Simulation summary

According to r2SCAN (VASP), P on Ru's site at the intrinsic stacking fault on (111) in Ru [Fm-3m] (remark: not checked against measurements; the reference site may not be converged) has a segregation energy (on the site nearest the fault plane, negative if bound) of 0.347 eV and a segregation energy (on the lowest site near the fault, negative if bound) of -0.022 eV.
According to RPBE+D4, diffusion of the Si self-interstitial along the coincidence interface of Pnma NiSi(010) with two sheets of graphene (matched at 4:21 surface cells, rotated by 12.6°, graphene strained by 2.4% and 1%) (remark: the same calculation in r2SCAN missed its lab check; an idealized interface; the defect's lowest form includes an antisite, and might come apart) has a segregation energy from the same defect in bulk NiSi (negative if bound) of -3.18 eV.
According to PBE0-D3(BJ), the gas-phase reaction Hf(NEt2)4 + NH3 → Hf(NH2)(NEt2)3 + HNEt2 has a magnitude of the transition state's imaginary frequency of 1256 cm-1, a N-H distance in the transition state (breaking bond) of 1.282 Å, a Hf-N distance in the transition state (breaking bond) of 2.288 Å, a N-H distance in the transition state (forming bond) of 1.309 Å and a Hf-N distance in the transition state (forming bond) of 2.310 Å.
At the ωB97M-V//ωB97X-D3(BJ) level, the gas-phase dissociative electron attachment e⁻ + cyclohexanone → C6H9O⁻ (SMILES O=C1[CH]CCCC1) + H (remark: not checked against measurements) shows a thermochemical threshold energy at 0 K of 2.37 eV.